## xenotime yttrium phosphate
r2SCAN meta-GGA results
formation energy: -3.30 eV per atom